cubic perovskite AlBiO3 (Pm-3m) | LDA | volume: 10.4 Å³/atom
FNiO$_3$Sr$_2$ (P4/nmm) | r²SCAN | volume: 13.3 Å³/atom